| crystal | symmetry | theory | calculated band gap [eV] |
|---|---|---|---|
| In16As15N | I-43m, no. 217 | HSE06 | 0.16 |